Simulation summary

At the r2SCAN shifted to the HSE06 gap level, wurtzite-derived Mg2SbN3 shows an index of refraction for a-polarized light (589 nm) of 2.29, a refractive index for 589 nm light polarised parallel to the b-axis of 2.27 and a RI at 589 nm (along c) of 2.34.